Computed values

Formula; Symmetry; System; Theory; Result
Sn₃MnSr; Pm3̄m, #221; on the lattice of SrMnGa3; DFT (LDA); magnetic moment per atom 0.30 μ_B/atom
cubic antiperovskite Ca3GeO; Pm-3m; +1% biaxial strain in the (001) plane; DFT-HSE06; "strong optical absorption onset E_onset at 10 μm⁻¹ 1.591 eV; reflectivity at 589 nm 34.83 %; RI at 589 nm 3.509; extinction coefficient κ (λ = 589 nm) 1.099; RI at 193 nm 0.891; extinction coefficient κ (λ = 193 nm) 1.390"
AlIr₂Pt₃; Cmmm, #65; -; HISS; calculated VBM–CBM gap 0.00 eV
BiYSr₂O₂Te₃; Cm, #8; -; SevenNet-l3i5 (machine-learned potential); K_0 32 GPa